DFT results

- K2Hg3Br8 in C2/m: hybrid DFT (HSE06) calculated minimum vertical gap between the valence and conduction bands 3.65 eV, calculated electronic band gap Eg with SOC included 3.34 eV, calculated direct band gap with SOC 3.52 eV
- Tl2MgVF6 in No. 225: r2SCAN+U calculated minimum vertical gap between the valence and conduction bands 1.90 eV, calculated electronic band gap Eg with SOC included 1.68 eV
- Mn3Fe2Cr(PO4)6 in No. 1: hybrid DFT (HSE06) calculated minimum vertical gap between the valence and conduction bands 2.00 eV
- Sm2Be2GeO7 in P-421m: hybrid DFT (HSE06) (remark: 4f levels left out) calculated minimum vertical gap between the valence and conduction bands 6.34 eV
- TbHoO2(OH)2 in Pm: hybrid DFT (HSE06) (remark: 4f levels left out) calculated minimum vertical gap between the valence and conduction bands 5.71 eV
- GeSeS in No. 14: GW (G₀W₀@r2SCAN) calculated minimum vertical gap between the valence and conduction bands 3.44 eV, quasi-particle pole strength at the valence band top 0.76, quasi-particle pole strength at the conduction band bottom 0.78, calculated electronic band gap Eg with SOC included 3.08 eV, calculated direct band gap with SOC 3.44 eV
- Cs2LiCr(CN)6 in No. 14: hybrid DFT (HSE06) calculated minimum vertical gap between the valence and conduction bands 4.78 eV
- Fe2(OH)3Cl in No. 14: hybrid DFT (HSE06) calculated minimum vertical gap between the valence and conduction bands 3.35 eV
- NiTi2S4 in No. 12: hybrid DFT (HSE06) calculated minimum vertical gap between the valence and conduction bands 0.66 eV
- Ba3CrSn2O9 in No. 12: hybrid DFT (HSE06) calculated minimum vertical gap between the valence and conduction bands 2.28 eV, calculated electronic band gap Eg with SOC included 2.25 eV
- Na3Ce2AcS6 in No. 12: r2SCAN+rVV10 calculated minimum vertical gap between the valence and conduction bands 0.96 eV, calculated electronic band gap Eg with SOC included 0.92 eV
- CsCaH2F in No. 123: DFT (r2SCAN) calculated minimum vertical gap between the valence and conduction bands 3.54 eV